Calculated properties

With ωB97M-V/SMD//B3LYP-D4, we obtain for the aqueous reaction Si(NH2)(OH)2-NHSiH3 + H2F3⁻ (Si–N scission, SiN_x cluster model) (microsolvated by 3 extra waters, 1 mol/L etchant, associative route) (remark: this method missed its lab check; probably overstates the barrier, as another protonated group would leave first; ωB97M-V's Si-N barriers are far below those from measured etch rates) a gas-phase electronic part of the Gibbs energy barrier at 25 °C of 109.3 kJ/mol, a continuum solvation part of the Gibbs energy barrier at 25 °C of -65.2 kJ/mol, a zero-point part of the Gibbs energy barrier at 25 °C of -4.9 kJ/mol, a thermal enthalpy part of the Gibbs energy barrier at 25 °C of -2.8 kJ/mol and an entropic (-TΔS) part of the Gibbs energy barrier at 25 °C of 4.4 kJ/mol. With r²SCAN on HSE06 geometries, we obtain for the Te-vacancy pair (Te_As–V_Ga) in gallium monoarsenide (charge 0, spin 1, about C3v symmetry, nucleus: Ga with 4 As at 2.45 to 2.48 Å, 2.46 Å from the atom with the most spin, mean of 6 alike) (remark: the ground state is unsure; probably depends on the cell's size) a net spin on the atom (in its Voronoi cell) of 0.021 electrons. Calculations on polar orthorhombic (Pca21) HfO2 with Sr on 6.25% of the cation sites and Mo on 6.25% of the cation sites (zero stress, single Hf28Sr2Mo2O64 SQS, single domain, axis 1 ∥ long axis, axis 3 ∥ P (fluorite reference)) with PBEsol (remark: not checked against measurements; uncertain, as one strain is very soft) yield a piezoelectric constant d33 of -2.6 pm/V, a piezoelectric constant d31 of -6.0 pm/V, a piezoelectric constant d32 of -1.8 pm/V, a piezoelectric constant d15 of -3.7 pm/V and a piezoelectric constant d24 of 9.3 pm/V. Calculations on the band of the torsion of CH3 bonded to three Ru (one mode per cell) at the reacting site after the step AlMe3 → AlMe2* + Me* on Ru(0001) with a (2×2) O adlayer at quarter-monolayer coverage in hcp hollows (lateral cell size 1.0 nm²) with PBEsol (remark: not checked against measurements; the product may have lower forms) yield an infrared intensity (per cell, field normal to the surface) of 0.0 km/mol.